DFT results

With r2SCAN, we obtain for SrV₃Mn₄O₁₂ in R-3 a largest local magnetic moment (spin contribution) of 3.820 Bohr magnetons. Calculations on Fe₃SiTe₂ in P6₃/mmc with HSE03 yield a largest local magnetic moment (spin contribution) of 3.093 Bohr magnetons. Calculations on C₄H₁₀Br₂CuN₁₀ in P-1 (at a pressure of 4 GPa) with rVV10 yield a largest local magnetic moment (spin contribution) of 0.515 Bohr magnetons. With PBEsol+U, we obtain for Ba2UNiO6 in Fm-3m a largest local magnetic moment (spin contribution) of 1.439 Bohr magnetons.